{"formula": "gaseous Ru(PhEt)(cod)", "case": "name: (1,5-cyclooctadiene)(ethylbenzene)ruthenium", "xc": "binary-encounter-Bethe (BEB) theory on Hartree-Fock orbitals with an ωB97M-V threshold", "remark": "not checked against measurements", "Maxwellian electron-impact ionization rate coefficient at T_e = 2 eV [m³/s]": 2.4e-15}
{"formula": "bare (0001) face of beta-Si₃N₄", "case": "N atom (bonded to 3 Si) of intact adsorbed trisilylamine, at a coverage of 0.67/nm²", "xc": "PBEsol ΔSCF on r²SCAN+rVV10 geometries", "remark": "not checked against measurements; the surface is metastable, as it has a lower form; at best metastable, as a reacted form is lower", "E_B(N 1s) − E_B(N 1s of N bonded to 3 Si in gas-phase SiH₃(NSi₂H₆)) [eV]": 0.47}
{"formula": "Ge(100)-(2×1):H, one H per surface dimer atom", "case": "reaction Ge-H* + SiCl4 → Ge-Cl* + SiHCl3 (ligand's swap with surface hydrogen), 1.28 nm² surface cell", "xc": "rev-vdW-DF2//r²SCAN+rVV10", "remark": "not checked against measurements", "ΔE‡ (from the adsorbed state) [eV]": 1.31, "transition state energy with respect to the isolated reactants [eV]": 1.02, "activation energy of the reverse reaction starting from the adsorbed products [eV]": 1.30, "effective energy barrier including the desorption step (largest climb from any state to any later state) [eV]": 1.31}
{"formula": "CuAu-type In₀.₅Ga₀.₅As", "case": "tin–zinc defect pair (Sn_In–Zn_Ga), chemically ordered alloy, most stable configuration at every charge state", "xc": "HSE", "remark": "not checked against measurements", "lowest eigenvalue of the elastic dipole tensor in charge state 0 (positive for lattice expansion) [eV]": -0.6, "middle principal value of the elastic dipole tensor P_ij at q = 0 (positive = expands the crystal) [eV]": 0.4, "highest principal component of the elastic dipole tensor, P_max (charge state 0, positive for expansion of the host) [eV]": 0.6}
{"formula": "Mo(CH2CHCH2)Cp(CO)2 adsorbed on Mo(321) precovered with 1.8 (Cp) per nm²", "case": "surface cell area 1.67 nm²", "xc": "rev-vdW-DF2", "remark": "an adsorbate's ring lies on the surface, and has nearly left its metal; it may split as it lands", "longest intra-adsorbate C-C bond length [Å]": 1.46, "adsorbate Mo–H bond length [Å]": 2.17, "longest C–O bond in the adsorbed species [Å]": 1.33}
{"formula": "initially bare α-Al2O3(0001), then modified (added HCl: 0.7 per nm²)", "case": "recoil ejection of Cl from the surface, chlorine at the very top of the slab, attached through 1 Cl–Al bond, recoiling perpendicularly outward, 0 K, 1.37 nm² cell", "xc": "r²SCAN+rVV10 on r²SCAN geometries", "remark": "not checked against measurements", "unrelaxed removal energy of neutral Cl (all atoms fixed) [eV]": 5.64}
{"formula": "wurtzite ZnO", "sg": "P63mc", "case": "S on O's site, charge +1, spin 1/2, about C1 symmetry, nucleus: Zn with 3 O at 1.95 to 1.96 Å and 1 S at 2.26 Å, 2.26 Å from the atom with the most spin", "xc": "PBEsol on HSE06 geometries", "remark": "this charge is never the stable one; not fully relaxed; probably depends on the cell's size; sensitive to the k-mesh", "⁶⁷Zn electric quadrupole coupling e²qQ/h [MHz]": 10.4, "Voronoi spin population of the atom [electrons]": 0.007}
{"formula": "Cl-covered GaN(0001) having three Cl atoms for each four uppermost Ga", "case": "reaction Ga(HCOO)* + Cl* + HCOOH(g) → Ga(HCOO)2* + HCl(g) at a top Ga atom (originally bonded to 3 N and 2 Cl), 1.05 nm² surface cell", "xc": "HSE06-D3(BJ)//r²SCAN+rVV10", "remark": "not checked against measurements; a state may be metastable; the polar slab has an unscreened field", "reaction energy for uptake of the ligand [eV]": 3.38}
{"formula": "gas-phase addition Mo((CH3)3CN)2Cl2 + BH3 → MoH(BH2NC(CH3)3)((CH3)3CN)Cl2", "xc": "ωB97X-D3(BJ)", "Hirshfeld charge of Mo in the first reactant [e]": 0.70, "length of the reacting B–H bond in the second reactant [Å]": 1.20, "Mayer bond order of the reacting B-H bond in the second reactant": 0.98, "Hirshfeld atomic charge q(B) in the second reactant [e]": 0.18}
{"formula": "SiO₂/Si₀.₇₅Ge₀.₂₅(001) strained to Si", "case": "Si atom (bonded to 3 Si at 2.35 to 2.43 Å; 2.0 Å from the defect's centre; 6.6 Å into the Si0.75Ge0.25 from the interface) at a Ge vacancy (charge -1; spin moment 1 μB; 7.7 Å into the Si0.75Ge0.25 from the interface) in a stack", "xc": "r²SCAN ΔSCF on HSE06 geometries", "remark": "atoms' shifts narrowly missed their lab check; one small model of the interface; the alloy is an ordered stand-in; the mean of any spin-split line; the frozen core made Si's shifts 12% too large in test molecules", "Si 2p binding energy minus its average over interior sites of the Si₀.₇₅Ge₀.₂₅ without the defect [eV]": -0.64}
{"formula": "diamond(111), with one H on each top C atom, after adsorbing 9.1 O per nm²", "case": "0.88 nm² surface cell", "xc": "r²SCAN+rVV10", "remark": "this method missed its lab check on level shifts", "highest occupied energy level in the top half of the slab with respect to vacuum [eV]": -4.95, "CBM of the slab's upper half vs. vacuum [eV]": -0.51}
{"formula": "gaseous GeF3Br", "case": "name: bromotrifluorogermane", "xc": "binary-encounter-Bethe (BEB) theory on G0W0 levels//ωB97X-D3(BJ)", "remark": "not checked against measurements", "15 eV total electron ionisation (EI) cross-section [Å²]": 0.506, "20 eV total electron ionisation (EI) cross-section [Å²]": 2.21, "30 eV total electron ionisation (EI) cross-section [Å²]": 5.26, "50 eV total electron ionisation (EI) cross-section [Å²]": 8.18, "70 eV total electron ionisation (EI) cross-section [Å²]": 9.16, "100 eV total electron ionisation (EI) cross-section [Å²]": 9.35}
{"formula": "wurtzite AlN with Ca on 16.7% of the cation sites and Ti on 16.7% of the cation sites", "case": "(0001) film at +2% biaxial strain, one quasi-random Al32Ca8Ti8N48 cell, uniform polarization reversal through the layered hexagonal structure", "xc": "r²SCAN+rVV10", "volume per cation at the transition state [Å^3]": 21.20, "transition-state c/a ratio": 1.344, "calculated energy band gap (at the transition state) [eV]": 0.7}
{"formula": "OsSi", "sg": "Pm-3m", "case": "free-standing 1.25 nm thick (110) film, 6 atomic layers", "xc": "RPBE on rescaled r²SCAN geometries", "DOS at E_F [states/(eV atom)]": 0.408}
{"formula": "N(CH3)2 adsorbed on Si-terminated NbSi2(10-12) precovered with 5.9 C per nm²", "case": "1.53 nm² cell", "xc": "r²SCAN+rVV10//rev-vdW-DF2", "remark": "the same calculation in rev-vdW-DF2 missed its lab check on clean surfaces; the surface itself rearranges; the layer rearranges into a lower form than its reference; the search may have missed a lower arrangement of the layer; the layer is metastable", "formation energy E_f with respect to gaseous CH₄, NH₃ and H₂ [eV]": 1.44, "adsorption energy difference from the bare surface (positive if weaker) [eV]": 0.75}
{"formula": "monoclinic HfO2", "sg": "P21/c", "case": "S on O's site next to interstitial Cu, charge 0, spin 1/2, on the O site with 3 Hf at a mean 2.08 Å, about C1 symmetry, nucleus: Hf with 7 O at 2.08 to 2.25 Å and 1 Cu at 2.84 Å, 2.84 Å from the atom with the most spin", "xc": "PBEsol on HSE06 geometries", "remark": "hardly checked against measurements for such a metal; this charge is never the stable one; the orbital term is left out, and may be large; the isotropic part lacks core polarization", "isotropic hyperfine coupling constant of ¹⁷⁷Hf [MHz]": -3.51, "¹⁷⁷Hf anisotropic hyperfine parameter b (A∥ = a + 2b) [MHz]": 2.51}
{"formula": "In-Ga-Zn oxide (amorphous, 2:1:1 metal atomic ratio)", "case": "O atom (bonded to 2 In and 1 Ga; 2.91 Å from the defect) at an O vacancy (charge 0; the missing O was bonded to 1 In and 2 Ga; nearest metals In at 1.6 Å, Ga at 1.7 Å, Ga at 2.2 Å, Zn at 3.4 Å and Zn at 3.5 Å)", "xc": "r²SCAN", "remark": "not checked against measurements; a learned potential made the glass; with the core hole its sign may differ", "initial-state chemical shift of the O 1s binding energy from its mean in the defect-free film [eV]": 0.05, "O 1s BE shift (initial state only, same atom, defective minus pristine) [eV]": 0.13}
{"formula": "product complex of the gas-phase protolysis Ir(hfac)(CO)2 + HCl → IrCl(CO)2 + Hhfac", "case": "singlet; Hhfac: hexafluoroacetylacetone (enol), hfac: hexafluoroacetylacetonate", "xc": "PW6B95-D3(BJ)//ωB97X-D3(BJ)", "remark": "not checked against measurements", "relative enthalpy ΔH at 298 K (isolated reactants taken as zero) [kJ/mol]": -3.6}
{"formula": "reaction of HCl with NbO(OH)₂–ONbO(OH)₂ (model compound for Nb₂O₅) that cleaves the Nb–O linkage in aqueous solution", "case": "pathway with the new ligand coordinating to the metal first, 3 additional explicit waters, preformed etchant complex at 1 mol/L", "xc": "ωB97M-V/C-PCM//B3LYP-D4", "remark": "this method missed its lab check; the change with temperature is unreliable; the metal has fewer neighbors than in many solids, so may react far more easily than its film; the metal may hold too few waters; ωB97M-V's barriers on metals are below measured ones; forms with a further bridge, which can be much lower, were left out", "per-bond log10 TST rate (rate in s⁻¹) for 1 M preassociated etchant at T = 80 °C": 6.5}
{"formula": "bare (101) surface of anatase TiO₂", "case": "ordered monolayer of the thiol C6HF5S (R-SH → RS* + H*, R = pentafluorophenyl, H* on a surface anion), areal density 3.45 nm⁻², 2-molecule supercell", "xc": "r²SCAN+rVV10 on rev-vdW-DF2 geometries", "remark": "this kind of calculation missed its lab check; such changes were mostly too negative", "WF shift vs. uncoated substrate (flat-band vacuum-level step) [eV]": 0.90}
{"formula": "ordered Hf₀.₅Zr₀.₅O₂", "sg": "Pc", "case": "gallium–titanium defect pair (Ga_Hf–Ti_Hf), polar orthorhombic phase, Hf and Zr in alternate (001) planes, charge -1, atom: Ga with 6 O at 1.91 to 2.35 Å, part of the defect", "xc": "r²SCAN ΔSCF", "remark": "such values missed their lab check, which had only other elements", "Ga 2p core-level binding energy shift relative to substitutional Ga on the Hf site in charge state -1 [eV]": 0.11, "initial-state Ga 2p binding-energy shift with respect to the Ga_Hf defect with charge -1 [eV]": 0.12, "final-state component of the Ga 2p CLS (vs. Ga_Hf with q = -1) [eV]": -0.01}
{"formula": "wurtzite aluminium nitride", "sg": "P6₃mc", "case": "substitutional technetium impurity at the aluminum site (Tc_Al), charge +2, spin 1, about C3v symmetry, nucleus: Al with 4 N at 1.86 to 1.96 Å, 3.18 Å from the atom with the most spin, mean of 6 alike", "xc": "PBEsol on HSE06 geometries", "remark": "the isotropic part lacks core polarization", "²⁷Al isotropic hyperfine coupling constant [MHz]": 9.67, "²⁷Al dipolar hyperfine coupling b (A_∥ = a_iso + 2b) [MHz]": 1.33}
{"formula": "amorphous In-Ga-Zn oxide (In:Ga:Zn = 2:3:1)", "case": "O atom (bonded to 3 In and 1 Zn at 1.98 to 2.24 Å), defect-free, quenched sample 3", "xc": "r²SCAN with semicore states", "remark": "such values missed their lab check; a learned potential made the glass", "oxygen-17 quadrupolar coupling C_Q [MHz]": 2.25}
{"formula": "orthorhombic perovskite lead zirconium oxide", "sg": "Pbam", "case": "gold at an interstitial site (Auᵢ)", "xc": "r²SCAN with HSE06 band edges", "remark": "a lower state may be missing; the carriers may be the host's own; such peaks were too low in GaN", "emission peak energy for radiative hole capture in charge state -1 [eV]": 1.44}